{"formula": "Tb4Co2C3", "sg": "P2/m, monoclinic", "xc": "r2SCAN meta-GGA", "N(E_F) [per eV per atom]": 0.37}
{"formula": "TaMoSi", "sg": "P-62m, hexagonal", "xc": "r2SCAN meta-GGA", "N(E_F) [per eV per atom]": 0.31}
{"formula": "Sc4AsTe3", "sg": "I4/mmm, tetragonal", "xc": "r2SCAN meta-GGA", "N(E_F) [per eV per atom]": 0.49}
{"formula": "ThSiS", "sg": "I4/mmm", "xc": "r2SCAN meta-GGA", "N(E_F) [per eV per atom]": 0.16}
{"formula": "RbH2TeCl8", "sg": "P-1, triclinic", "xc": "r²SCAN+rVV10", "N(E_F) [per eV per atom]": 0.31}
{"formula": "Rh4Pt4Sb", "sg": "I4/mmm, tetragonal", "xc": "r2SCAN meta-GGA", "N(E_F) [per eV per atom]": 0.96}
{"formula": "MgIr2Al2", "sg": "P4/mbm, tetragonal", "xc": "r2SCAN meta-GGA", "N(E_F) [per eV per atom]": 0.25}
{"formula": "Ca4CuGa", "sg": "I422", "xc": "r2SCAN meta-GGA", "N(E_F) [per eV per atom]": 0.83}